We ran LAK on r²SCAN geometries on an H atom (neighbours Ga at 1.58 Å (which has 3 O); nearest O at 2.75 and 2.78 Å) at an O vacancy holding one H (charge +1; as H on metal; the missing O was bonded to 1 In and 3 Ga; nearest metals Ga at 2.0 Å, Ga at 2.3 Å, Ga at 2.4 Å, In at 2.5 Å and Ga at 3.7 Å) in amorphous InGaZnO$_4$ (remark: such values missed their lab check, which had only other elements; a learned potential made the glass) and found that its ²H C_Q is 0.080 MHz and its EFG asymmetry parameter η is 0.07.